DFT-PBEsol predicts that the (110) surface of MgAuSb (F-43m) (6.8 Å film) has a density of states N(E) averaged over approximately EF ± 0.2 eV of 0.321 states/eV per atom. DFT-PBEsol gives a (11-20)-oriented surface of Sr-Ni-Al compound SrNiAl2 (R-3m) (film 8.3 angstroms in thickness) a density of states N(E) averaged over approximately EF ± 0.2 eV of 0.766 states/eV per atom. r²SCAN+SOC predicts that the (010) surface of Mg2ZrIr3 (Cmmm) (13.4 Å film) has a density of states N(E) averaged over approximately EF ± 0.2 eV of 0.495 states/eV per atom. r²SCAN+SOC gives a (1 1 0)-oriented surface of Ti-In-Al compound Ti3InAl2 (P4/mmm) (film 6.1 angstroms in thickness) a density of states N(E) averaged over approximately EF ± 0.2 eV of 1.204 states/eV per atom.